Simulation summary

G0W0 with spin-orbit coupling predicts that BaTeSe2 [P-421m, no. 113] has a computed band gap of 2.1 eV. r2SCANh predicts that stannous tungstate [Pnna, no. 52] has a computed band gap of 2.2 eV. Experiment gives it a band gap of 1.7 eV (α, approximate). GW (G₀W₀@r2SCAN) predicts that TiGeF6 [R3, no. 146] has a computed band gap of 7.4 eV. r²SCAN gives Mn4Te5 [I4/m] a computed band gap of 0.0 eV.